| Formula | Space group | Method | Formation energy from the elements [eV per atom] |
|---|---|---|---|
| KCuCdS2 | I-4m2 | r2SCAN meta-GGA | -0.79 |
| Tl₄SeCl₂ | Cc, No. 9 | r2SCAN+rVV10 | -0.84 |
| Au₃Sr₂Ge₅ | Ibam, No. 72 | DFT (PBE) | -0.46 |
| AlSrNaH₆ | P3m1, No. 156 | r2SCAN meta-GGA | -0.39 |
| AuKS₅ | Ibam, No. 72 | r2SCAN+rVV10 | -0.40 |
| Ti₂SiAsTe₂ | P4̄m2, No. 115 | rev-vdW-DF2 | -0.65 |
| PdSeS | Pca2₁, No. 29 | r2SCAN+rVV10 | -0.32 |
| ZnOHBr | P2₁2₁2₁, No. 19 | r2SCAN+rVV10 | -1.18 |